Simulation summary

According to r2SCAN+rVV10, Na2Cu2PuTe4 (C2/m) has an absolute value of the nuclear quadrupole coupling constant of copper of 5.17 MHz and a highest NQR transition frequency for Cu of 2.93 MHz.

According to r2SCAN, AlPtSr (#57) has an absolute value of the nuclear quadrupole coupling constant of aluminum of 7.48 MHz and a highest NQR transition frequency for Al of 2.19 MHz.